With transition-state theory on r²SCAN+rVV10, we obtain for the reaction Ge-Se + H2O → Ge-OH + H-Se of one molecule with one Ge-Se bond in amorphous GeSe (at one 2.47 Å bond picked as typical, with the attacked Ge bonded to 2 Se and 2 Ge, and the leaving Se to 3 Ge at angles of 111° and 116° to the bond) (remark: not checked against measurements; a learned potential made the glass; no tunnelling or back reaction) a log10(A/s⁻¹) at 25 °C (ZPE term included in A) of 15.0, a log10 of the rate constant in s⁻¹ from the pre-reaction complex at 400 °C of 1.2, a log10 of the reaction rate per bond in s⁻¹ at 400 °C, in equilibrium with the gas at 1 bar of -5.3, a log10(A/s⁻¹) at 400 °C (ZPE term included in A) of 13.8, a log10 of the rate constant in s⁻¹ from the pre-reaction complex at 900 °C of 6.3 and a log10 of the reaction rate per bond in s⁻¹ at 900 °C, in equilibrium with the gas at 1 bar of -0.5. With transition-state theory on r²SCAN+rVV10, we obtain for the reaction Ge-S + H2S → Ge-SH + H-S of one molecule with one Ge-S bond in GeS2 in the amorphous state (representative scissile bond of 2.21 Å, attacked Ge center 4-fold coordinated by S, departing S 2-fold by Ge with a bond angle of 98°) (remark: not checked against measurements; a learned potential made the glass; no tunnelling or back reaction) a log10(A/s⁻¹) at 900 °C (ZPE term included in A) of 13.0.